Fe$_5$Ge (#164), oxygen interstitial (O$_{i}$)
functional: r2SCAN
relaxation volume Ω$_{rel}$ of an interstitial oxygen atom: 10.7 Å³
total magnetic moment of the cell with one extra O atom relative to the pristine cell: 1.16 Bohr magnetons